Computed values

formula  symmetry  method  remark  calculated E_gap [eV]
CuCdGaS3  Cm  an optimally tuned hybrid with spin-orbit coupling  -  1.7
HgNb6S14  P1  HSE06 hybrid DFT  -  0.2
K4CaI6  R-3c  HSE06 hybrid DFT  -  4.8
FeSc4V3O16  P-4m2  r²SCAN+U  -  0.9
KTbS2  R-3m  B3LYP  4f levels left out  3.7
Cs3TlCl4  P4/mmm  evGW0  -  6.8
La5Au2Bi3Sb2  P-3m1  HSE06 hybrid DFT  -  0.0
LuGaO3  P6_3cm  r2SCAN meta-GGA  -  3.4
RbMo3O6  P2_1/m  r2SCAN meta-GGA  -  0.0
Sc2Os3Al  P6_3/mmc  r2SCAN meta-GGA  -  0.0
PdTi4Te8  P-3m1  r2SCAN meta-GGA  -  0.0
Cd7TlP16  P1  r²SCANh  -  1.2